First-principles data

Q: What does r²SCAN give for CdO6Sr2Zn3 in C2, no. 5?
A: The mean electron mass is 0.28 m_e.

Task: estimate the r²SCAN result for Ag2CO3 in P21/m (-1.5% biaxial strain in the (010) plane).
Answer: longest distance from O to its first shell of neighbours 1.294 Å and strain normal to the (010) plane 1.322 %